r²SCAN-D4//PBE0-D3(BJ) predicts that the gas-phase reaction [Ba(OiPr)2]2 → 2 Ba(OiPr)2 (remark: not checked against measurements) has a dissociation enthalpy (T = 298 K) of 206.4 kJ/mol.
r²SCAN ΔSCF on r²SCAN+rVV10 geometries predicts that a surface Si atom (bonded to 3 Si, and to O of the adsorbate; 0.4 Å below the adsorbate-free surface's top heavy atom) beside reacted AlMe2(OiPr) (split into C4H10AlO (on Si) and CH3 (on Si)) on unpassivated silicon (100) in the p(2×2) tilted-dimer structure (adsorbate coverage of 0.85 per nm²) (remark: its lab check passed, but had no case like this; other products may be lower) has a Si 2p3/2 core-level binding energy (CLBE, from the surface's pre-adsorption vacuum level, aligned to one measured peak) of 105.23 eV, a binding energy offset of the silicon 2p3/2 photoemission peak from the substrate's own peak of 0.98 eV, a ΔBE_initial(Si 2p3/2) vs. substrate peak of 0.83 eV and a Si 2p3/2 final-state shift vs. the substrate line of 0.15 eV.
r²SCAN+rVV10 gives HfCl4 adsorbed on bare Au(111) (coverage 0.86 per nm², intact) (remark: the real surface's reconstruction is left out) an E_def(surface) of 0.04 eV, an adsorbate strain energy (distortion/interaction analysis) of 1.79 eV, an interaction energy of the deformed adsorbate and surface of -2.56 eV, a non-local dispersion part of the adsorption energy of -0.67 eV, a ΔZPE_ads of 0.00 eV and a largest harmonic wavenumber of the adsorbed species of 373 cm-1.
ωB97X-D3(BJ) predicts that gaseous RuF(OH)⁻ (quartet, anion of: fluoro(hydroxo)ruthenium) has an E_ZPE of 0.359 eV.
harmonic transition-state theory on RPBE//rev-vdW-DF2 predicts that loss of one H atom from adsorbed CH3C(CH)NH2 to the surface, forming CH3C(CH)NH* and H*, on Si-terminated CoSi2(111) has a log₁₀ of the forward rate constant kf (s⁻¹) at 200 °C of 5.0, a log₁₀ of the forward rate constant kf (s⁻¹) at 300 °C of 6.2, a log₁₀ of the forward rate constant kf (s⁻¹) at 400 °C of 7.1 and a log10 of the reverse rate constant in s⁻¹ at 300 °C, per site at unit coverages of 1.0.
PBEsol predicts that a 4-atom Ru cluster on hydroxylated α-Al2O3(0001), with 15.3 bridging OH per nm² (lowest form found, unreacted with the surface) (remark: the same calculation in r2SCAN+rVV10 missed its lab check) has an energy per atom relative to the bulk metal of 3.68 eV, an average energy per atom needed to remove all atoms of the cluster from the surface to vacuum as free atoms of 4.09 eV and a fragmentation energy into adsorbed clusters of 2 and 2 atoms of 4.37 eV.
rev-vdW-DF2//r²SCAN+rVV10 gives MoO2Cl2 adsorption on GaN(0001) covered by NH2 on 0.75 and NH3 on 0.25 of the top Ga atoms (coverage 0.95 × 10¹⁴ cm⁻², molecular state) (remark: not checked against measurements; the slab has an unscreened polarization field) an adsorption energy E_ads (negative = exothermic) of -0.47 eV.
B2GP-PLYP-D3(BJ)//ωB97X-D3(BJ) predicts that the gas-phase dissociative ionization e⁻ + GaMe2I → GaMeI⁺ + CH3 + 2 e⁻ (remark: not checked against measurements) has a thermochemical threshold at 0 K of 9.72 eV.
scalar-relativistic CCSD(T) predicts that a pair of neutral Hg and Tl atoms in vacuum (lowest-energy electronic solution found, head-on encounter, energy as ECM) (remark: not checked against measurements; lacks spin-orbit coupling, which matters here) has a classical turning point at 1 eV of 2.370 Å, a classical turning point at 3 eV of 2.152 Å, a classical turning point at 10 eV of 1.883 Å, a classical turning point at 30 eV of 1.625 Å and a classical turning point at 100 eV of 1.336 Å.
ωB97M-V//r²SCAN+rVV10 gives Zr(NMe2)4 adsorbed on fluorinated β-Ga2O3(010), with 2.9 terminal F and 8.7 bridging F per nm² (coverage 0.73 × 10¹⁴ cm⁻², molecular state) (remark: not checked against measurements; the surface is metastable, as it has a lower form; a bond of the surface opens) an adsorption energy E_ads (negative = exothermic) of -4.16 eV.
r²SCAN+rVV10 gives wurtzite Al0.67Sc0.33N with Ga on 16.7% of the cation sites ((0001) film at -3% biaxial strain, one quasi-random Al24Sc16Ga8N48 cell) a mean BEC of N perpendicular to c of -2.77 e and a mean c-axis Born effective charge of N of -2.88 e.
r²SCAN+rVV10 predicts that an inhibitor layer of benzotriazole (bound by benzotriazole + OH* → C6H4N3* + H2O) on amorphous SiO2 with 4.1 OH per nm² (1.45 nm² cell, 0.7 molecules per nm²) (remark: one patch of a glass that a learned potential made; the slab has a lower form) has a mean N-Si bond length to the surface of 1.79 Å, a mean Bader (QTAIM) charge of a molecule's largest adsorbed fragment of -0.77 e and a dipole moment change per cell with respect to the uninhibited surface (positive end outward = positive) of 0.31 e Å.
PBE0-D3(BJ)//ωB97X-D3(BJ) predicts that the gas-phase dissociative electron attachment e⁻ + SiCpH → SiH + Cp⁻ (remark: not checked against measurements) has a thermochemical threshold at 0 K of 1.39 eV.
LDA gives BaTiO3 (perovskite) (monodomain P4mm phase under -1% (001) epitaxial strain, pseudocubic axes chosen so that a ≤ b, 0 K, lattice vectors fixed) (remark: the same calculation in r2SCAN+rVV10 missed its lab check; functionals give different space groups; the cell is polar, so this may be a frozen ferroelectric's response; r2SCAN+rVV10 missed a lab check of how strain shifts anatase's soft mode) an out-of-plane induced polarization at 1 MV/cm (softer sense) of 3.25 μC/cm² and a capacitive energy density at 1 MV/cm (E ⊥ film plane, softer bias direction) of 1.65 J/cm³.
r²SCAN+rVV10//rev-vdW-DF2 gives SiCl adsorbed on Si/Ti-terminated C54-TiSi2(131) (axes a < b < c) (remark: the same calculation in rev-vdW-DF2 missed its lab check; some starts fell apart, so it may be short-lived) an energy of formation from SiH4(g), HCl(g) and H2(g) of -1.91 eV.
LDA predicts that orthorhombic antipolar HfO2 (space group No. 61, Pbca) containing uncompensated oxygen vacancies on 4.69% of the O sublattice (σ = 0, Hf32O61 supercell) (remark: not checked against measurements) has a ΔE vs. Pca2_1 of -19.7 meV per formula unit.
PBEsol gives rutile-phase TiO2 containing 4 Al in place of Ti and 2 vacant O sites per 8 formula units (most stable of the configurations tested, unstressed P1 structure, axes as in ideal rutile with a ≤ b) (remark: not checked against measurements; the rutile cell is probably only metastable; undoped rutile TiO2 comes out much too soft; includes local shifts around the defects) a mean polar off-centring of titanium along the a axis of 0.054 Å, a mean Ti polar displacement along the b axis of 0.077 Å, a c component of the average Ti polar displacement of 0.070 Å and a formal-charge ionic polarization of 10.6 μC/cm².
RPBE//rev-vdW-DF2 gives an adlayer of atomic Br on Sc/Si-terminated ScSi(010) (axes c < a < b) (1.16 nm² cell) (remark: not checked against measurements; the program warned about an electronic state) a mean formation energy per adsorbate at 7.7 per nm², against Br2(g) of -2.05 eV and a mean formation energy per adsorbate at 8.6 per nm², against Br2(g) of -1.83 eV.
r2SCAN gives an O atom (bonded to 1 Ga and 2 Zn; 3.12 Å from the defect) at an O vacancy (charge 0; the missing O was bonded to 1 Ga and 3 Zn; nearest metals Zn at 1.3 Å, Zn at 1.6 Å, Zn at 1.8 Å, Ga at 2.3 Å and Zn at 3.3 Å) in amorphous Ga-Zn oxide (Ga:Zn = 1:5) (remark: not checked against measurements; a learned potential made the glass; with the core hole its sign may differ) an initial-state O 1s core-level shift (CLS) from the mean O binding energy in the defect-free film of -0.74 eV and an initial-state ΔBE(O 1s) vs. the same atom without the defect of 0.12 eV.
scalar-relativistic r²SCAN gives a pair of neutral Al and Re atoms in vacuum (lowest-energy electronic state found) an E_HOMO at R = 1.2 Å of -4.30 eV, an E_HOMO at R = 1.3 Å of -3.86 eV, an E_HOMO at R = 1.4 Å of -4.20 eV, an E_HOMO at R = 1.5 Å of -4.40 eV, an E_HOMO at R = 1.6 Å of -4.55 eV and an E_HOMO at R = 1.8 Å of -4.86 eV.
ωB97M-V/SMD//B3LYP-D4 predicts that the aqueous Ga(OH)2(H2O)-AsH2 + H3PO4 reaction (Ga–As cleavage, GaAs cluster model) (3 additional explicit water molecules, 1 M etchant, pathway in which the metal first binds the incoming group) (remark: this method missed its lab check; includes the metal's uptake of water; the metal may hold too few waters) has a reactant complex (RC) electronic energy relative to infinitely separated reactants of -95.9 kJ/mol, an electronic energy change from the separated reactants to the first transition state (forming the Ga-O bond) of -68.2 kJ/mol, a ΔE_elec of Int1 (incoming non-aqua ligand coordinated to the metal, bond not yet cleaved) relative to infinitely separated reactants of -115.4 kJ/mol, a ΔE_elec of transition state TS2 (2-fold H transfer) vs. separated reactants of -29.1 kJ/mol, an electronic energy of the second intermediate (bond intact, new non-water ligand on the metal) relative to separated reactants of -69.7 kJ/mol and a ΔE(TS3, Ga–As cleavage) relative to isolated reactants of -73.5 kJ/mol.
r²SCAN+rVV10 predicts that an unsupported 10-cation-layer slab model of the rutile (P42/mnm) TiO2 (001) surface (bare surfaces) (remark: this method missed its lab check) has a cation interlayer relaxation Δd_1,2 vs. bulk (counted from the surface inward, top and bottom averaged) of -44.8 %, a cation interlayer relaxation Δd_2,3 vs. bulk (counted from the surface inward, top and bottom averaged) of 39.5 %, a cation interlayer relaxation Δd_3,4 vs. bulk (counted from the surface inward, top and bottom averaged) of -28.5 %, a cation interlayer relaxation Δd_4,5 vs. bulk (counted from the surface inward, top and bottom averaged) of 27.5 % and a cation interlayer relaxation Δd_5,6 vs. bulk (counted from the surface inward, top and bottom averaged) of -24.4 %.
binary-encounter-Bethe (BEB) theory on Hartree-Fock orbitals with an ωB97M-V threshold gives gaseous CF3COOH (name: trifluoroacetic acid) (remark: not checked against measurements) an electron energy E_max at peak ionization cross section of 116 eV.
r2SCAN predicts that Cl substituting for Mo at the coincidence interface of tetragonal MoSi2(110) with N-terminated wurtzite AlN(000-1) (one solute atom per 0.71 nm², with AlN strained -2.8% and -3.1% to fit a 4:9 surface-cell match at 0.1° rotation) (remark: not checked against measurements; an idealized interface, with no sites tried inside the AlN; the conductor would break within itself first; the fracture surfaces are metastable; includes a transfer of charge that parted faces wouldn't have) has an energy of segregation to the AlN free surface created by fracture, from a substitutional site in bulk MoSi2 (negative if exothermic) of -7.73 eV.